Calculated properties

Q: What does r2SCAN meta-GGA give for a Ga-for-Sn substitution (next to 3 Si and 1 Sn) in monoclinic Sn3GeSi12 [Cm] (substitution level 1/9)?
A: The length of lattice vector a is 13.26 Å, the b-axis length is 3.936 Å, the c lattice constant is 13.94 Å, the ⟨d⟩ from the doped site to its 4 NNs is 2.411 Å and the lattice volume change on a per-atom basis is -1.093 %.

Task: estimate the r2SCAN+rVV10 result for a neutral Ni-site vacancy in orthorhombic Hf2TiNi4Si4 [Immm] (33-atom supercell, elemental reference states).
Answer: formation energy 2.04 eV

Q: What does r2SCAN meta-GGA give for FeCoPtNi [R3m]?
A: The formation energy from the elements is -0.01 eV/atom.

Task: estimate the HSE06 hybrid DFT result for rhombohedral Zr2TaMoC4(11-20) surface [R3m] (8.0 Å thick layer).
Answer: mean density of states in a window of roughly ±0.2 eV centred on E_F 0.210 states/eV per atom